baddeleyite-type HfO$_{2}$, Zr–Zr complex (Zr$_\text{Hf}$–Zr$_\text{Hf}$), charge -1, spin 1/2, about C1 symmetry, nucleus: Hf with 7 O at 2.03 to 2.25 Å, 3.35 Å from the atom with the most spin by HSE06 => integrated spin magnetization in the atom's Voronoi volume 0.032 electrons, N$_{d}$↑ − N$_{d}$↓ in the atom's PAW sphere 0.026 electrons
4H-SiC, C–Si complex (C$_\text{Si}$–Si$_\text{C}$), 4H polytype, charge +1, spin 1/2, on the hexagonal site of C and the quasi-cubic site of Si, about Cs symmetry, nucleus: Si with 3 C at 1.85 to 1.87 Å and 1 Si at 2.26 Å, 2.26 Å from the atom with the most spin, mean of 2 alike by DD-PBE0 on HSE06 geometries => integrated spin magnetization in the atom's Voronoi volume 0.094 electrons